Computed values

Q: What does optB88-vdW give for BaCaZrHfO6 (space group F-43m) (remark: doubtful: the cell and its end members may not have kept one structure)?
A: The enthalpy of mixing ΔH_mix from the Fm-3m end members Ba2ZrHfO6 and Ca2ZrHfO6 is 9.214 meV atom⁻¹.